1. Al3AuIr5Zr in No. 123, metal: Al: r²SCAN reductive stability limit versus aluminum metal 0.52 V, theoretical Al capacity of the first reduction plateau 40 mAh/g, upper limit of the electrochemical stability window vs. Al 0.56 V, Al capacity of the first oxidation step 30 mAh/g